With r²SCAN+D3(BJ), we obtain for VN2S6 [R3] (+1.5% biaxial strain in the (0001) plane) an a-axis length of 5.602 Å, a cell parameter along the c axis of 17.56 Å, a ρ_calc of 2.832 g/cm³, a nearest-neighbor distance averaged over all atoms of 1.772 Å, a shortest bond length from V to its first coordination sphere of 2.317 Å and a maximum distance from V to its first-shell neighbors of 2.324 Å.

With r2SCAN, we obtain for LaPdMgGa2 [F222] a lowest ω_opt(Γ) (< 0 if imaginary) of 74.62 1/cm.